Simulation summary

crystal	case	theory	remark	¹¹⁵In isotropic hyperfine coupling constant [MHz]	¹¹⁵In HFCC (smallest-magnitude principal component) [MHz]	principal hyperfine parameter A_ii of ¹¹⁵In (second largest in magnitude) [MHz]	largest-magnitude eigenvalue of the In-115 hyperfine matrix [MHz]
a-InGaZnO₄ model prepared by cooling at 270 K/ps	In atom (neighbours O at 2.13, 2.15, 2.19 and 2.21 Å; nearest metal Zn at 3.01 Å; 1.92 Å from the defect) with the most spin in its sphere at an O vacancy (charge +1; the missing O was bonded to 1 In and 2 Zn; nearest metals Zn at 1.7 Å, In at 1.9 Å, Zn at 2.3 Å, In at 3.3 Å and Zn at 3.3 Å)	r2SCAN	not checked against measurements; a learned potential made the glass; it may ionize in a larger cell; this method's Ga and In couplings were 30 to 70% too small in two measured radicals; the isotropic part lacks core polarization; this form is never the stable one in HSE06	3836	3760	3765	3984